[mBEEF] Zr2AlO [P63/mmc] (remark: doubtful: it includes the strain energy of another functional's geometry): formation enthalpy = -1.53 eV per atom
[DFT-r2SCAN] LaTaAsO [P4/nmm] (remark: without LO-TO splitting): maximum zone-center phonon frequency (no LO-TO splitting) = 442 1/cm
[sX-LDA] Zr2Si2TeSe [P4mm]: DOS within ~0.2 eV of EF = 0.072 states/eV per atom
[r2SCAN+SOC] HfZn2 [P-3m1]: formation enthalpy = -0.15 eV per atom
[DFT-r2SCAN] LaScIn2O6 [R-3], +1.6% uniaxial deformation along [11-20]: static relative permittivity = 15.7
[revPBE0] stannite-type Cu2CdSnTe4, -0.8% uniaxial deformation along [001]: calculated Eg^dir = 1.379 eV, strain energy Es = 0.227 meV/atom, axial stress under uniaxial loading (tensile positive) = -0.289 GPa
[DFT-r2SCAN] YbPdCu4 [F-43m]: a = 6.989 Å, ρ_calc = 10.38 g/cc, average nearest-neighbor distance = 2.603 Å [measured: a = 7.04 Å (AuBe5 type)]
[DFT-HSE06] TaPd [P4/mmm]: formation enthalpy = -0.35 eV per atom
[DFT-r2SCAN] AuIn5 [P4/mmm] (remark: without LO-TO splitting): maximum zone-center phonon frequency (no LO-TO splitting) = 104 1/cm
[vdW-DF-cx] α-nitrogen (N): cell volume per atom = 21.0 A^3/atom
[DFT-r2SCAN] CaMgAgY [F-43m], +3.6% [110] uniaxial strain, lateral dimensions fixed: min. optical phonon freq. at Γ (imag. as negative) = 51.05 1/cm
[DFT-r2SCAN] MoTeS4 [P2/m], biaxial ε∥ = +1%, (100) plane: DOS within ~0.2 eV of EF = 0.174 states/eV per atom, DOS spin polarization near EF = 99.81 %, highest spin magnetic moment among all atomic sites = 1.762 μ_B
[DFT-HSE06] Cr3Rh [Pm-3m] (remark: without LO-TO splitting): maximum zone-center phonon frequency (no LO-TO splitting) = 308 1/cm
[DFT (LDA)] α-SnSe [Pnma], +0.8% uniaxial strain along [100]: min. optical phonon freq. at Γ (imag. as negative) = 29.31 1/cm
[PET-OMAD-S (machine-learned potential)] In5P2As2Sb [Cm], +0.8% uniaxial deformation along [100]: min. optical phonon freq. at Γ (imag. as negative) = 40.06 1/cm
[DFT-HSE06] Mg2GeTe4 [I-42m]: calculated bandgap = 1.76 eV